Simulation summary

Crystal	Space group	Theory	Remark	Excess enthalpy over a mechanical mixture of Imm2 Y2Sc4AlN7 and Imm2 In2Sc4AlN7 [meV per atom]
AlInN7Sc4Y	Imm2	PET-OMat-S (machine-learned potential)	doubtful: the cell and its end members may not have kept one structure	7.327